DFT results

We ran PET-OMAD-S (machine-learned potential) on rhombohedral BaIrRh2In4 in R-3m and found that its stiffness matrix element C44 is 37.62 GPa, its Poisson's ratio νH in the Hill approximation is 0.274, its vL (polycrystal) is 3.591 km s⁻¹, its transverse wave speed cT in a polycrystalline solid is 2.005 km s⁻¹ and its Debye characteristic temperature from elastic data is 237.2 K.

We ran SevenNet-l3i5 (machine-learned potential) on tetragonal VFe5Al4 in P4/mmm and found that its stiffness matrix element C44 is 114.5 GPa, its Poisson's ratio νH in the Hill approximation is 0.301, its vL (polycrystal) is 7.111 km s⁻¹, its transverse wave speed cT in a polycrystalline solid is 3.797 km s⁻¹ and its Debye characteristic temperature from elastic data is 555.2 K.

When tetragonal SnHgSe2 in P4/mmm is calculated with PET-OMAD-S (machine-learned potential), the stiffness matrix element C44 is 13.53 GPa, the Poisson's ratio νH in the Hill approximation is 0.357, the vL (polycrystal) is 3.317 km s⁻¹, the transverse wave speed cT in a polycrystalline solid is 1.563 km s⁻¹ and the Debye characteristic temperature from elastic data is 181.2 K.

When rhombohedral CoPd3Fe3 in R3m is calculated with EAM (force field), the stiffness matrix element C44 is 46.02 GPa, the Poisson's ratio νH in the Hill approximation is 0.360, the vL (polycrystal) is 4.887 km s⁻¹, the transverse wave speed cT in a polycrystalline solid is 2.285 km s⁻¹ and the Debye characteristic temperature from elastic data is 325.3 K.

We ran PET-OMat-S (machine-learned potential) on tetragonal CaPt3B in P4mm and found that its stiffness matrix element C44 is 23.80 GPa, its Poisson's ratio νH in the Hill approximation is 0.377, its vL (polycrystal) is 3.999 km s⁻¹, its transverse wave speed cT in a polycrystalline solid is 1.775 km s⁻¹ and its Debye characteristic temperature from elastic data is 236.3 K.

We ran PET-OMat-S (machine-learned potential) on hexagonal Li2NbVTe4 in P-6m2 and found that its stiffness matrix element C44 is 40.23 GPa, its Poisson's ratio νH in the Hill approximation is 0.194, its vL (polycrystal) is 3.757 km s⁻¹, its transverse wave speed cT in a polycrystalline solid is 2.315 km s⁻¹ and its Debye characteristic temperature from elastic data is 268.9 K.

When rhombohedral Ti3TaC2N2 in R-3m is calculated with PET-OMAD-S (machine-learned potential), the stiffness matrix element C44 is 196.1 GPa, the Poisson's ratio νH in the Hill approximation is 0.235, the vL (polycrystal) is 7.827 km s⁻¹, the transverse wave speed cT in a polycrystalline solid is 4.604 km s⁻¹ and the Debye characteristic temperature from elastic data is 708.4 K.

We ran PET-MAD-S 1.6 (machine-learned potential) on Sr4N2FCl in R-3m and found that its stiffness matrix element C44 is 28.42 GPa, its Poisson's ratio νH in the Hill approximation is 0.243, its vL (polycrystal) is 4.659 km s⁻¹, its transverse wave speed cT in a polycrystalline solid is 2.716 km s⁻¹ and its Debye characteristic temperature from elastic data is 324.7 K.

We ran PET-OMat-S (machine-learned potential) on tetragonal LaNiRuSi2 in P4/nmm and found that its stiffness matrix element C44 is 67.87 GPa, its Poisson's ratio νH in the Hill approximation is 0.293, its vL (polycrystal) is 5.413 km s⁻¹, its transverse wave speed cT in a polycrystalline solid is 2.927 km s⁻¹ and its Debye characteristic temperature from elastic data is 378.4 K.

When rhombohedral TaVCN in R-3m is calculated with SevenNet-0 (machine-learned potential), the stiffness matrix element C44 is 78.81 GPa, the Poisson's ratio νH in the Hill approximation is 0.387, the vL (polycrystal) is 5.485 km s⁻¹, the transverse wave speed cT in a polycrystalline solid is 2.355 km s⁻¹ and the Debye characteristic temperature from elastic data is 367.2 K.

When trigonal Ti6In2O in P-3m1 (started as P-3m1) is calculated with MACE-MPA-0 (machine-learned potential), the stiffness matrix element C44 is 61.09 GPa, the Poisson's ratio νH in the Hill approximation is 0.299, the vL (polycrystal) is 5.779 km s⁻¹, the transverse wave speed cT in a polycrystalline solid is 3.092 km s⁻¹ and the Debye characteristic temperature from elastic data is 405.0 K.

When trigonal Al3As2Sb in P31m is calculated with PET-OMat-S+D3(BJ) (machine-learned potential), the stiffness matrix element C44 is 28.77 GPa, the Poisson's ratio νH in the Hill approximation is 0.275, the estimated Vickers hardness (empirical correlation) is 5.270 GPa, the vL (polycrystal) is 5.345 km s⁻¹, the transverse wave speed cT in a polycrystalline solid is 2.977 km s⁻¹ and the Debye characteristic temperature from elastic data is 338.5 K.

When trigonal VPd4Si5 in P3m1 is calculated with MACE-MPA-0 (machine-learned potential), the stiffness matrix element C44 is 30.25 GPa and the Poisson's ratio νH in the Hill approximation is 0.434.

We ran PET-OMat-S (machine-learned potential) on trigonal Mo3MnAl2C2 in P3m1 and found that its stiffness matrix element C44 is 111.8 GPa, its Poisson's ratio νH in the Hill approximation is 0.271, its vL (polycrystal) is 6.617 km s⁻¹, its transverse wave speed cT in a polycrystalline solid is 3.708 km s⁻¹ and its Debye characteristic temperature from elastic data is 525.2 K.

We ran SevenNet-l3i5 (machine-learned potential) on NbMoCo8Al2 in P3m1 and found that its stiffness matrix element C44 is 31.36 GPa, its Poisson's ratio νH in the Hill approximation is 0.367, its vL (polycrystal) is 5.578 km s⁻¹, its transverse wave speed cT in a polycrystalline solid is 2.554 km s⁻¹ and its Debye characteristic temperature from elastic data is 371.9 K.

When tetragonal ZrTa2Fe3 in P4/mmm is calculated with EAM (force field), the stiffness matrix element C44 is 88.50 GPa, the Poisson's ratio νH in the Hill approximation is 0.349, the vL (polycrystal) is 4.312 km s⁻¹, the transverse wave speed cT in a polycrystalline solid is 2.076 km s⁻¹ and the Debye characteristic temperature from elastic data is 285.3 K.

We ran CHGNet 0.3.0 (machine-learned potential) on rhombohedral Lu2C in R-3m (on the lattice of Y2C) and found that its stiffness matrix element C44 is 3.59 GPa, its Poisson's ratio νH in the Hill approximation is 0.295, its vL (polycrystal) is 2.199 km s⁻¹, its transverse wave speed cT in a polycrystalline solid is 1.186 km s⁻¹ and its Debye characteristic temperature from elastic data is 137.2 K.

When tetragonal Mg4SSeTe2 in P-4m2 is calculated with SevenNet-l3i5 (machine-learned potential), the stiffness matrix element C44 is 20.54 GPa, the Poisson's ratio νH in the Hill approximation is 0.320, the vL (polycrystal) is 4.213 km s⁻¹, the transverse wave speed cT in a polycrystalline solid is 2.168 km s⁻¹ and the Debye characteristic temperature from elastic data is 234.2 K.

When tetragonal CoAu6Al in P4/mmm is calculated with PET-OMat-S (machine-learned potential) (remark: not the ground state), the stiffness matrix element C44 is 27.62 GPa, the Γ-point frequency of the computational cell's topmost phonon branch is 169.5 cm-1, the Poisson's ratio νH in the Hill approximation is 0.434, the vL (polycrystal) is 3.151 km s⁻¹, the transverse wave speed cT in a polycrystalline solid is 1.079 km s⁻¹ and the Debye characteristic temperature from elastic data is 142.4 K.

When hexagonal ZrSiC2 in P6_3mc is calculated with PET-OMAD-S (machine-learned potential), the stiffness matrix element C44 is 32.43 GPa, the Poisson's ratio νH in the Hill approximation is 0.338, the vL (polycrystal) is 7.229 km s⁻¹, the transverse wave speed cT in a polycrystalline solid is 3.575 km s⁻¹ and the Debye characteristic temperature from elastic data is 505.2 K.

When tetragonal W5Rh in P4/mmm is calculated with SevenNet-0 (machine-learned potential), the stiffness matrix element C44 is 50.43 GPa, the Poisson's ratio νH in the Hill approximation is 0.441, the vL (polycrystal) is 4.704 km s⁻¹, the transverse wave speed cT in a polycrystalline solid is 1.528 km s⁻¹ and the Debye characteristic temperature from elastic data is 205.8 K.

When BaGe5 in P6/mmm is calculated with MACE-MPA-0 (machine-learned potential), the stiffness matrix element C44 is 28.07 GPa, the Poisson's ratio νH in the Hill approximation is 0.309, the vL (polycrystal) is 3.549 km s⁻¹, the transverse wave speed cT in a polycrystalline solid is 1.864 km s⁻¹ and the Debye characteristic temperature from elastic data is 217.3 K. In the lab, BaGe5 (clathrate-related, Pmna) shows a Debye temperature of 233 K (calorimetric, heat capacity).

When tetragonal Ag8Pb in I4/mmm is calculated with r²SCAN, the stiffness matrix element C44 is 34.14 GPa, the Poisson's ratio νH in the Hill approximation is 0.381, the vL (polycrystal) is 3.348 km s⁻¹, the transverse wave speed cT in a polycrystalline solid is 1.470 km s⁻¹ and the Debye characteristic temperature from elastic data is 186.9 K.

We ran Stillinger-Weber (force field) on trigonal HgZn3S3Se in P3m1 and found that its stiffness matrix element C44 is 24.18 GPa, its Poisson's ratio νH in the Hill approximation is 0.355, its vL (polycrystal) is 4.522 km s⁻¹, its transverse wave speed cT in a polycrystalline solid is 2.146 km s⁻¹ and its Debye characteristic temperature from elastic data is 257.8 K.

When tetragonal Ca2Mg5Si3 in P4mm is calculated with PET-MAD-S 1.6 (machine-learned potential), the stiffness matrix element C44 is 33.01 GPa, the Poisson's ratio νH in the Hill approximation is 0.216, the vL (polycrystal) is 6.644 km s⁻¹, the transverse wave speed cT in a polycrystalline solid is 4.000 km s⁻¹ and the Debye characteristic temperature from elastic data is 465.4 K.

We ran PET-OMat-S (machine-learned potential) on tetragonal Ta2CrCu in P4/mmm and found that its stiffness matrix element C44 is 58.60 GPa, its Poisson's ratio νH in the Hill approximation is 0.353, its vL (polycrystal) is 4.643 km s⁻¹, its transverse wave speed cT in a polycrystalline solid is 2.211 km s⁻¹ and its Debye characteristic temperature from elastic data is 300.0 K.

When tetragonal Co4Ni3 in I4/mmm is calculated with EAM (force field), the stiffness matrix element C44 is 110.7 GPa, the Poisson's ratio νH in the Hill approximation is 0.323, the vL (polycrystal) is 5.578 km s⁻¹, the transverse wave speed cT in a polycrystalline solid is 2.852 km s⁻¹ and the Debye characteristic temperature from elastic data is 427.2 K.

When Hg3Zn3S2Se4 in P3m1 is calculated with Stillinger-Weber (force field), the stiffness matrix element C44 is 21.99 GPa, the Poisson's ratio νH in the Hill approximation is 0.325, the vL (polycrystal) is 3.866 km s⁻¹, the transverse wave speed cT in a polycrystalline solid is 1.967 km s⁻¹ and the Debye characteristic temperature from elastic data is 226.2 K.

When trigonal Ga3In3As4Sb2 in P3m1 is calculated with PET-OMAD-S (machine-learned potential), the stiffness matrix element C44 is 11.64 GPa, the Poisson's ratio νH in the Hill approximation is 0.338, the estimated Vickers hardness (empirical correlation) is 2.759 GPa, the vL (polycrystal) is 3.677 km s⁻¹, the transverse wave speed cT in a polycrystalline solid is 1.818 km s⁻¹ and the Debye characteristic temperature from elastic data is 201.4 K.

When rhombohedral MgHg3STe3 in R3m is calculated with PET-OMat-S (machine-learned potential), the stiffness matrix element C44 is 11.07 GPa, the Poisson's ratio νH in the Hill approximation is 0.342, the vL (polycrystal) is 2.873 km s⁻¹, the transverse wave speed cT in a polycrystalline solid is 1.406 km s⁻¹ and the Debye characteristic temperature from elastic data is 145.5 K.

We ran PET-OMat-S (machine-learned potential) on tetragonal V2MnAl in P4_2/mmc and found that its stiffness matrix element C44 is 71.25 GPa, its Poisson's ratio νH in the Hill approximation is 0.311, its vL (polycrystal) is 6.523 km s⁻¹, its transverse wave speed cT in a polycrystalline solid is 3.416 km s⁻¹ and its Debye characteristic temperature from elastic data is 485.9 K.

When CdNi4Ga3 in R-3m is calculated with MACE-MPA-0 (machine-learned potential), the stiffness matrix element C44 is 29.54 GPa, the Poisson's ratio νH in the Hill approximation is 0.395, the vL (polycrystal) is 4.397 km s⁻¹, the transverse wave speed cT in a polycrystalline solid is 1.829 km s⁻¹ and the Debye characteristic temperature from elastic data is 260.6 K.